First-principles data

| formula | system | theory | remark | 200 °C forward rate constant, log10(k/s⁻¹) | 300 °C forward rate constant, log10(k/s⁻¹) | 400 °C forward rate constant, log10(k/s⁻¹) | log₁₀ of the surface reaction probability per collision from the gas phase at 300 °C |
|---|---|---|---|---|---|---|---|
| reaction CpH* → (Cp)* + H* on Ni-terminated δ-Ni2Si(100) (axes b < a < c) precovered with 15.3 Si per nm² | surface cell area 1.05 nm² | harmonic transition-state theory on rev-vdW-DF2 | this method missed its lab check on clean surfaces' barriers | 2.4 | 4.5 | 6.0 | -2.6 |